DFT results

Crystal	Case	Theory	Remark	BE(Si 2p3/2) relative to E_vac of the surface prior to adsorption (single-line experimental calibration) [eV]	XPS chemical shift of Si 2p3/2 from the substrate component [eV]
Si(100)-(2×1) with two H atoms per dimer, one at each end	surface Si atom (bonded to 3 Si, and to Zr of the adsorbate; 0.2 Å above the adsorbate-free surface's top heavy atom) beside the adsorbed product of the step Si-H* + Zr(NMe2)4 → Si-Zr(NMe2)3* + HNMe2, coverage = 0.85/nm2	HSE06 ΔSCF on r2SCAN+rVV10 geometries	its lab check passed, but had no case like this; the product may have lower forms	103.55	-0.36
amorphous SiO2 surface at a coverage of 4.1 OH per nm²	Si atom (in C4H10OSi; bonded to O and C, and to 2 O of the surface) of the adsorbed product of the step O-H* + O-Si(nPr)(OMe)2* → (O)2Si(nPr)(OMe)* + MeOH (earlier: Si(nPr)(OMe)3 binds at O-H and loses OMe as MeOH), coverage = 0.69/nm2	HSE06 ΔSCF on r2SCAN+rVV10 geometries	its lab check passed, but had no case like this; one small patch, and a learned potential made the glass; the surface is metastable, as it has a lower form; the product may have lower forms	108.19	-0.72